{"formula": "InGaZnO4 (R3m) with Si on 6.25% of the In sites (7.7×10²⁰ cm⁻³)", "case": "crystal with Ga and Zn in separate layers, periodic array of neutral dopants, at the undoped r2SCAN lattice, no spin-orbit coupling", "xc": "r²SCAN", "remark": "the same calculation in HSE06 missed its lab check", "calculated change in the band gap (undoped host with as many electrons in jellium) [eV]": -0.001, "rise of the absorption edge (undoped host with as many electrons in jellium) [eV]": 1.007, "optical effective mass (undoped host with as many electrons in jellium) [m_e]": 0.390, "unscreened plasma energy (undoped host with as many electrons in jellium) [eV]": 1.65}
{"formula": "aqueous [Pb(NO3)(OH)(H2O)2]", "case": "roughly square pyramidal, singlet, ligand bound by 2 O; ligand, in any protonation state: nitrate", "xc": "B3LYP-D4/C-PCM with no outer waters", "highest harmonic wavenumber [cm-1]": 3830}
{"formula": "F segregant at the Ta-terminated Rh(111)/WC-type TaN(0001) coincidence interface", "case": "interfacial solute density of one atom per 1.00 nm², 16:13 surface cells in coincidence at 13.9°, TaN side strained by 1.5% and 1.5%", "xc": "r²SCAN", "remark": "not checked against measurements; an idealized interface, with no sites tried inside the TaN; the host has moments that may be an artifact; the conductor would break within itself first", "free-surface segregation energy from a substitutional site in bulk Rh (negative if bound) (solute on the Rh fracture surface) [eV]": -3.73}
{"formula": "SiHF₂ adsorbate on Ir(111)", "xc": "RPBE//rev-vdW-DF2", "remark": "the same calculation in rev-vdW-DF2 missed its lab check", "formation energy (against HF(g), SiH4(g) and H2(g)) [eV]": -2.97}
{"formula": "AlN with dual cation substitution by Zn (12.5%) and Ti (12.5%) in the layered-hexagonal (h-BN-type) phase, layers held planar", "case": "σ = 0, single SQS configuration, Al₃₆Zn₆Ti₆N₄₈", "xc": "HSE06 on r2SCAN+rVV10 geometries", "remark": "not checked against measurements", "highest filled level relative to the wurtzite phase's (aligned at the anions) [eV]": 0.96, "lowest empty level relative to the wurtzite phase's (aligned at the anions) [eV]": 0.24}
{"formula": "gas-phase dissociative ionization e⁻ + ZrCp(NMe2) → Zr(NMe2)⁺ (rearranged) + Cp + 2 e⁻", "xc": "r2SCAN-D4//ωB97X-D3(BJ)", "remark": "not checked against measurements", "thermochemical threshold energy at 0 K [eV]": 9.97}
{"formula": "self-supporting (112)-cut sheet of tetragonal anatase (I41/amd) TiO₂ made up of 6 layers of cations", "case": "NH₃ coverage of 1 per 29 Å² on each side", "xc": "r2SCAN+rVV10", "remark": "not checked against measurements", "spacing between cation layers 1 and 2 (counted from the surface, mean of both faces) [Å]": 2.287, "spacing between cation layers 2 and 3 (counted from the surface, mean of both faces) [Å]": 2.324, "spacing between cation layers 3 and 4 (counted from the surface, mean of both faces) [Å]": 2.317}
{"formula": "Si", "sg": "Fd-3m", "case": "Sb on Si's site at the extrinsic stacking fault on (111), charge +1", "xc": "r2SCAN (VASP)", "remark": "not checked against measurements", "segregation energy (on the site nearest the fault plane, negative if bound) [eV]": -0.002, "segregation energy (on the lowest site near the fault, negative if bound) [eV]": -0.054}
{"formula": "gas-phase reaction ZnMeF → ZnMe + F", "xc": "a collision-limit estimate on r2SCAN-D4//PBE0-D3(BJ)", "remark": "not checked against measurements", "log10 of an upper bound on the high-pressure rate constant in s⁻¹ (200 °C)": -41.9, "log10 of an upper bound on the high-pressure rate constant in s⁻¹ (300 °C)": -31.6, "log10 of an upper bound on the high-pressure rate constant in s⁻¹ (400 °C)": -24.4}
{"formula": "polar Pca2₁ Hf₀.₅Zr₀.₅O₂ containing Ca on 3.12% of cation sites together with compensating O-site vacancies on 1.56% of O sites", "case": "(001) thin film, in-plane biaxial strain +1%, one Zr₁₆Hf₁₅CaO₆₃ quasirandom supercell, homogeneous ferroelectric switching along the polar/spacer layer-exchange path", "xc": "r2SCAN+rVV10", "volume per cation site (at the transition state) [Å³]": 34.50, "calculated band gap (at the transition state) [eV]": 3.97}
{"formula": "protonolysis reaction TiI₄(g) + N₂H₄(g) → Ti(NH₂NH)I₃(g) + HI(g)", "xc": "transition-state theory with Eckart tunneling on ωB97M-V//ωB97X-D3(BJ)", "remark": "this method missed its lab check on rates; overstated, as the saddle lies below the reactants", "log10 of the rate constant in cm³ molecule⁻¹ s⁻¹ (100 °C, high-pressure limit)": -11.9, "log10 of the rate constant in cm³ molecule⁻¹ s⁻¹ (200 °C, high-pressure limit)": -12.4, "log10 of the rate constant in cm³ molecule⁻¹ s⁻¹ (300 °C, high-pressure limit)": -12.7, "log10 of the rate constant in cm³ molecule⁻¹ s⁻¹ (400 °C, high-pressure limit)": -12.9}
{"formula": "a-C:H network whose H atomic fraction is 36% (represented by C₉₆H₅₄)", "case": "reaction C=C + H2O → C(OH)-CH of one molecule with one C=C bond, at one 1.34 Å bond picked for a low transition state, with the attacked C bonded to 3 C, and the double bond's other C to 1 H and 2 C at angles of 116° and 128° to the bond", "xc": "transition-state theory on r2SCAN+rVV10", "remark": "not checked against measurements; the glass is a bond-switching model; no tunnelling or back reaction", "log10 of the prefactor in s⁻¹ (including the zero-point term, 900 °C)": 13.5}